Simulation summary

Within DFT (r2SCAN), substitutional P on the Se site in CdZn5SeTe5 (P3m1, trigonal) (1 out of 4) is found to have a substitution energy of 1.99 eV.